DFT results

Compound, Case, Method, Remark, Adsorption energy referenced to half a gas-phase [AlMe2Cl]2 molecule [eV]
AlMe2Cl adsorbed on bare GaN(10-10), "coverage 1.01 per nm², intact", r2SCAN+rVV10, "not checked against measurements; at best metastable, as a reacted form is lower in r2SCAN+rVV10", -2.24